Computed values

[PET-OMat-S (machine-learned potential)] orthorhombic ZrTa5Mo6 (space group No. 71): volume = 17 Å³/atom
[r2SCAN meta-GGA] tetragonal Ca3PbCu4As4F4 (space group No. 107): volume = 17 Å³/atom
[PET-MAD-S 1.6 (machine-learned potential)] BaSrAu2P2 (space group I-4m2): volume = 25 Å³/atom
[r2SCAN meta-GGA] orthorhombic TiTaNi2Si4 (space group No. 25): volume = 13 Å³/atom